surface reaction CuH(ads) → Cu(ads) + H(ads) on Al-terminated θ-CuAl2(001) / harmonic transition-state theory on r2SCAN+rVV10//rev-vdW-DF2 (remark: the same calculation in rev-vdW-DF2 missed its lab check on barriers; the surface itself rearranges; a lower minimum than the products' lies just after the saddle) / common logarithm of the rate constant of the back reaction in s⁻¹ per site, at 300 °C and unit coverages 13.1
ZrO2 (Pca2₁), single-domain (001) epitaxial film at -3% in-plane biaxial strain, 1 ∥ long axis, 3 ∥ polarization defined relative to the fluorite phase / r2SCAN+rVV10 / clamped-ion elastic stiffness constant c33 441 GPa
gas-phase dissociative ionization e⁻ + Si(CH2SiMe3)Cl3 → Si(CH2SiMe3)Cl2 + Cl⁺ + 2 e⁻ / ωB97M-V//ωB97X-D3(BJ) (remark: not checked against measurements) / thermochemical threshold at 0 K 17.85 eV
zinc-blende InP in F-43m, Te on P's site, charge +1 / PBEsol (partly with r2SCAN force constants) + T-matrix (remark: not checked against measurements; the defect's scattering is probably a little low; a weak resonance can come from the cell's size) / resonance frequency for phonon scattering 1.4 THz
gaseous HfCl(OH), name: chloro(hydroxo)hafnium / PBE0-D3(BJ)//ωB97X-D3(BJ) (remark: not checked against measurements; the spin-orbit correction may lower a closed shell slightly too much) / IP_vert 7.45 eV / adiabatic ionization potential 6.84 eV / electron affinity (vertical) 0.76 eV / adiabatic electron affinity (AEA) 0.84 eV
HF2⁻ attack on a Si(SiH3)2(OH)-GeH3 cluster representing SiGe with Si–Ge bond rupture in aqueous medium, associative attack at 1 molar etchant, with 3 more water molecules included explicitly / ωB97M-V/C-PCM//B3LYP-D4 (remark: this method missed its lab check; no saddle was found, so a constrained structure stands in for it) / relative free energy of TS2 at 25 °C (Si-Ge cleavage, separated reactants taken as zero) 60.6 kJ mol⁻¹
ZrB2 (zirconium diboride) in P6/mmm, AlB2-type, (10-11)[-12-10] shear, other stress components relaxed / r2SCAN (remark: this method missed its lab check) / ideal shear strength (ISS) taken as the first peak in true stress 46.9 GPa / theoretical strength as a fraction of the shear modulus (τth/μ) 0.181
(101) face of alpha-cristobalite SiO2 carrying 4.9 hydroxyls per square nanometre as single silanols, surface O atom (bonded to H and Si, and to Ga of the adsorbate; donating an H bond to O; level with the adsorbate-free surface's top heavy atom) beside the adsorbed product of the step O-GaMe2* + O3 → O-GaMe(CH2-OOOH)* (earlier: GaMe3 binds at O-H and loses Me as CH4), coverage 0.61 × 10¹⁴ cm⁻² / r2SCAN ΔSCF on r2SCAN+rVV10 geometries (remark: its lab check passed, but had no case like this; the product may have lower forms) / oxygen 1s ionisation energy referred to the adsorbate-free surface's vacuum level after calibration against a single measured line 539.28 eV / XPS chemical shift of O 1s from the substrate component 1.30 eV / initial-state contribution to the substrate-referenced oxygen 1s binding-energy shift 1.16 eV / final-state (screening) contribution to the O 1s binding energy shift from the substrate line 0.14 eV
the gas-phase dissociative electron attachment e⁻ + MoCp(NH2) → Mo(NH2) + Cp⁻ / PBE0-D3(BJ)//ωB97X-D3(BJ) (remark: not checked against measurements; a structure keeps a stray imaginary mode) / thermochemical threshold at 0 K 2.01 eV
Si (silicon), Y_i defect, spin state with total moment 1 μB for defect charge +2 and 2 μB for defect charge +1 / HSE06 (remark: the spin is unsure; such barriers missed their lab check, and real ones can be far lower) / Marcus electron-capture barrier, q = +2 0.87 eV / Marcus barrier for hole capture in charge state +1 1.20 eV
polar orthorhombic (Pca21) HfO2 with Gd on 6.25% of the cation sites and F on 3.12% of the anion sites, stress-free, one quasi-random Hf30Gd2O62F2 cell / HSE06 / ⟨ε^S⟩, static relative permittivity 20.8 / static dielectric tensor component ε11 at fixed strain, with 1 along the long axis a 18.2 / ε22^S (static) 22.2 / static relative permittivity εr along the polar c-axis at constant strain 21.8
boron-doped wurtzite AlN (16.7% of cation sites), (0001) thin film, -2% epitaxial strain, one Al40B8N48 SQS supercell, lowest unconstrained path found for ferroelectric switching of 48 f.u. / HSE06 on r2SCAN+rVV10 geometries / calculated energy gap (at the transition state) 5.62 eV
substitution of Si by P at the coincidence interface formed by the Si-terminated (111) surface of CoSi2 and the N-terminated (0001) surface of WC-type TaN, Si replaced by a solute atom 2.0 Å from the interface, coverage one solute per 0.86 nm², 7 and 12 surface cells matched, relative rotation 10.9°, TaN strained -2.2% and -2.2% / r2SCAN (remark: not checked against measurements; an idealized interface, with no sites tried inside the TaN; a lower structure may exist; the clean interface may be only metastable) / energy of the segregated solute minus that of the solute on a substitutional site in bulk CoSi2 -0.24 eV
the gas-phase dissociative ionization e⁻ + MoCl3Br → MoCl2Br + Cl⁺ + 2 e⁻ / ωB97M-V//ωB97X-D3(BJ) (remark: not checked against measurements) / thermochemical threshold at 0 K 16.30 eV
loss of Cl from Al(CH3CH(CH2)CH3)3Cl* to form Al(CH3CH(CH2)CH3)3* + Cl* on the Al3Sc(111) facet with a mixed aluminum–scandium top layer / r2SCAN+rVV10//rev-vdW-DF2 (remark: this method puts whole depositions too far uphill) / ΔE of reaction with adsorbates at infinite separation -0.45 eV
layer of adsorbed C6H6 on Mo/Si-terminated tetragonal MoSi2(110), surface cell area 1.25 nm² / RPBE//rev-vdW-DF2 (remark: not checked against measurements) / integral adsorption energy per adsorbate at 0.8 nm⁻² (negative if bound) 0.30 eV / integral adsorption energy per adsorbate at 1.6 nm⁻² (negative if bound) 0.37 eV / integral adsorption energy per adsorbate at 2.4 nm⁻² (negative if bound) 0.44 eV / integral adsorption energy per adsorbate at 3.2 nm⁻² (negative if bound) 0.43 eV